Calculated properties

RPBE//r²SCAN+rVV10 run on Si(001)-(2×1)-H surface with SB steps (unrebonded), reaction H* + H* → H2(g) (recombinative desorption) at two neighbouring atoms of a step's edge (Si-H and Si-H), A = 4.73 nm² per surface cell (remark: not checked against measurements; its electronic state is in doubt) finished: ΔE(ads. products), pre-desorption reaction energy = 2.07 eV, desorption energy of the gaseous product = -0.03 eV
RPBE//rev-vdW-DF2 run on surface dissociation step CH3C(CH2)CH3* + * → CH3C(CH2)CH2* + H* on N/Ti-terminated TiN(100) (remark: not checked against measurements) finished: energy of reaction with all species adsorbed separately = 0.58 eV
ωB97M-V//r²SCAN+rVV10 run on otherwise H-covered AlN(0001), reaction NH2* + H* → NH* + H2(g) (elimination from an adsorbed fragment; the group's H leaves with the other site's H) at two neighbouring top atoms (Al-NH2 and Al-H), H on three top atoms in four, 1.00 nm² cell (remark: not checked against measurements; the surface rearranged as it relaxed) finished: energy of reaction to the separated products = 1.01 eV, ΔE(ads. products), pre-desorption reaction energy = 0.63 eV, desorption energy of the gaseous product = 0.38 eV
r²SCAN+rVV10 run on amorphous WO3 with 4.1 OH/nm² (model of the native oxide on W), reaction [C4H9S]* + MoCl5 → Cl* + [C4H9S]MoCl4 at a full inhibitor layer of butanethiol (bound by BuSH + OH* → C4H9S* + H2O; 4.1 per nm²), A = 1.46 nm² per cell (remark: not checked against measurements; a structure isn't fully relaxed; one patch of a glass that a learned potential made; other bonds change too) finished: energy of the adsorbed products relative to the separated reactants = -0.18 eV
HSE06-D3(BJ)//r²SCAN+rVV10 run on amorphous SiO2 with 4.1 OH per nm², reaction Ru(C6H6)(chd) → Ru(C6H6)* + chd (Ru(C6H6)(chd) = (benzene)(1,3-cyclohexadiene)ruthenium) at a full inhibitor layer of bis(dimethylamino)dimethylsilane (bound by SiMe2(NMe2)2 + H* → SiC4H12N* + C2H7N; 2.1 per nm²), 1.45 nm² cell (remark: not checked against measurements; includes a rearrangement of the surface; one patch of a glass that a learned potential made; the slab has a lower form) finished: reaction energy from the separated reactants to the separated products = 3.61 eV
optB88-vdW//rev-vdW-DF2 run on *SiCl3I → *SiCl2I + *Cl on NiSi2(111) (Si-terminated) (remark: not checked against measurements) finished: energy of reaction with all species adsorbed separately = -1.13 eV
RPBE//r²SCAN+rVV10 run on fluorine-passivated α-Al2O3(0001) with 15.3 fluorine atoms per nm², ligand transfer F* + SiCl4 → Cl* + SiFCl3, which hands Cl to a top Al atom (originally bonded to 3 O and 3 F), surface area of 1.37 nm² per cell (remark: not checked against measurements; a surface atom is also pulled from its site; the product has a lower form) finished: reaction energy from the separated reactants to the separated products = 1.50 eV, product desorption energy = -0.35 eV
PBE0-D3(BJ) on r²SCAN+rVV10 geometries run on amorphous phase of Si2N2O, reaction Si-N + HF → Si-F + H-N of one molecule with one Si-N bond, one representative 1.75 Å bond, attacked Si coordinated by 1 O and 3 N, leaving N by 3 Si at 87° and 134° to that bond (remark: the same calculation in r2SCAN+rVV10 missed its lab check on reaction energies; a learned potential made the glass; other bonds change too) finished: ΔE_rxn (vs. free molecule + empty glass, negative = favourable) = 0.61 eV
optB88-vdW//rev-vdW-DF2 run on CH2CCH(ads) → CH2C(ads) + CH(ads) on Ir(111) (remark: not checked against measurements) finished: energy of reaction with all species adsorbed separately = -0.58 eV
r²SCAN+rVV10//rev-vdW-DF2 run on the reaction C2* → 2 C* on Mo(321) (remark: not checked against measurements) finished: energy of reaction with all species adsorbed separately = 0.34 eV
rev-vdW-DF2 run on the reaction Rh(MeCp)(chd)* → Rh(cyclo[CH2CHCHCHCHCH])(MeCp)* + H* on Rh(211), chd: 1,3-cyclohexadiene (remark: this method puts whole depositions too far uphill; a bond is so stretched that an adsorbate may be little more than its pieces) finished: energy of reaction with all species adsorbed separately = -2.10 eV
optB88-vdW//rev-vdW-DF2 run on bond scission of adsorbed CH3CH(CH3)OH that gives CH3CH(CH2)OH* and H* on tungsten (110) (remark: not checked against measurements) finished: energy of reaction with all species adsorbed separately = -0.45 eV
rev-vdW-DF2//r²SCAN+rVV10 run on Si(001)-2x1:H containing one C atom in the subsurface position right below the reaction site, reaction H* + H* → H2(g) (recombinative desorption) at neighbouring atoms of two dimers in one row (Si-H and Si-H), A = 2.36 nm² per surface cell (remark: not checked against measurements) finished: energy of reaction to the separated products = 2.28 eV, ΔE(ads. products), pre-desorption reaction energy = 2.20 eV, desorption energy of the gaseous product = 0.08 eV
RPBE//rev-vdW-DF2 run on the reaction SiClI2* → SiI2* + Cl* on Si-terminated C54-TiSi2(111) (remark: not checked against measurements) finished: energy of reaction with all species adsorbed separately = 0.05 eV
r²SCAN+rVV10//rev-vdW-DF2 run on the reaction Si2* → 2 Si* on Al-terminated Al3Ta(110) (remark: not checked against measurements) finished: energy of reaction with all species adsorbed separately = 0.69 eV
HSE06-D3(BJ)//r²SCAN+rVV10 run on InP(100)-(2×2), ending in P dimers with one H each, etch step *In + *PH2 + HF(g) → *In-F + PH3(g) (HF turning PH2 into PH3; once the site has reacted with 1 HF), surface area of 1.39 nm² per cell (remark: not checked against measurements; the product is barely a minimum) finished: reaction energy with products still adsorbed, relative to the separated reactants = 0.08 eV